When a complex of substitutional Nb on the Sn site and substitutional Zn on the Sn site in rutile stannic oxide (P4_2/mnm) (charge 0, spin 1/2, about Cs symmetry, nucleus: Sn with 6 O at 2.01 to 2.08 Å, 4.7 Å from the atom with the most spin) is calculated with HSE06 (remark: the isotropic part lacks core polarization), the principal ¹¹⁹Sn hyperfine value (smallest in size) is 14.3 MHz, the principal ¹¹⁹Sn hyperfine value (middle in size) is 14.4 MHz and the principal ¹¹⁹Sn hyperfine value (largest in size) is 15.3 MHz.